First-principles data

With r²SCAN+D4, we obtain for BiIrS (space group Pca21, #29) a net magnetic moment μ of 0.00 μ_B/atom.
With r²SCAN+rVV10, we obtain for Ag3AuTe2 (space group Pc) a net magnetic moment μ of 0.00 μ_B/atom.
With r²SCANh, we obtain for BiInO3 (space group R3c, #161) a net magnetic moment μ of 0.00 μ_B/atom.
With PBE+U, we obtain for K2CuMnF6 (space group P4/mbm) a net magnetic moment μ of 0.40 μ_B/atom.
With r2SCAN, we obtain for Pd5Tl2Bi (space group P4/mmm, #123) a net magnetic moment μ of 0.00 μ_B/atom.
Calculations on cubic perovskite CsSnCl3 with r2SCAN yield a net magnetic moment μ of 0.00 μ_B/atom.
Calculations on Cu2ZnSiTe4 (space group Pc) with r2SCAN yield a net magnetic moment μ of 0.00 μ_B/atom.
With r²SCAN+D4, we obtain for PF3 (space group Pnma, #62) a net magnetic moment μ of 0.00 μ_B/atom.
Calculations on K2BeS2 (space group P21/c) with r2SCAN yield a net magnetic moment μ of 0.00 μ_B/atom.
With r²SCAN+U, we obtain for CuCoO(PO4) (space group Imma, #74) a net magnetic moment μ of 0.12 μ_B/atom.
With r2SCAN, we obtain for Na5Au(CO3)3 (space group P-1, #2) a net magnetic moment μ of 0.00 μ_B/atom.
With r2SCAN, we obtain for Th2Sn (space group I4/mcm) a net magnetic moment μ of 0.00 μ_B/atom.
With PBE, we obtain for LiCoGa2 (space group Fm-3m) a net magnetic moment μ of 0.00 μ_B/atom.
With r2SCAN, we obtain for CaGe3Se4 (space group Pm, #6) a net magnetic moment μ of 0.00 μ_B/atom.
With r2SCAN, we obtain for Sc2PtAl3 (space group P63/mmc, #194) a net magnetic moment μ of 0.17 μ_B/atom.
With r²SCAN+rVV10, we obtain for K2CoAs2 (space group Cmcm, #63) (remark: the magnetic order is undecided) a net magnetic moment μ of 0.38 μ_B/atom.
Calculations on Pb2GaCl7 (space group Cmc21, #36) with r²SCAN+rVV10 yield a net magnetic moment μ of 0.00 μ_B/atom.
Calculations on MoIBr2 (space group Cmcm, #63) with HSE06 yield a net magnetic moment μ of 0.00 μ_B/atom.
Calculations on TlAsF6 (space group Fm-3m, #225) with r2SCAN yield a net magnetic moment μ of 0.00 μ_B/atom.
With r²SCANh, we obtain for HgZr2O4F2 (space group Imm2, #44) a net magnetic moment μ of 0.00 μ_B/atom.
With HSE06, we obtain for monoclinic ScOF (space group P21/c, #14) a net magnetic moment μ of 0.00 μ_B/atom.
Calculations on Rb2PdSe2 (space group Immm) with r2SCAN yield a net magnetic moment μ of 0.00 μ_B/atom.
With optB86b-vdW, we obtain for HoYSc2O6 (space group Amm2) (remark: 4f moments left out) a net magnetic moment μ of 0.00 μ_B/atom.
Calculations on La5FeGe3 (space group P63/mcm) with r2SCAN yield a net magnetic moment μ of 0.12 μ_B/atom.
Calculations on NaBPO4F (space group Cc) with r2SCAN yield a net magnetic moment μ of 0.00 μ_B/atom.
Calculations on PaBeGe (space group I41md, #109) with r2SCAN yield a net magnetic moment μ of 0.21 μ_B/atom.
With r2SCAN, we obtain for LiCo5 (space group Cmmm, #65) a net magnetic moment μ of 1.55 μ_B/atom.
With r2SCAN, we obtain for Mn2Ge3 (space group P-3m1, #164) a net magnetic moment μ of 0.00 μ_B/atom.
Calculations on URu3Si2 (space group P6/mmm, #191) with PBE yield a net magnetic moment μ of 0.24 μ_B/atom.
With r²SCAN+U, we obtain for RbCr2F6 (space group P21/c, #14) (remark: the magnetic order is undecided) a net magnetic moment μ of 0.78 μ_B/atom.
Calculations on ScZrNi (space group Fmmm, #69) with PBE yield a net magnetic moment μ of 0.00 μ_B/atom.
With PBE, we obtain for MnOF (space group P41212, #92) a net magnetic moment μ of 0.00 μ_B/atom.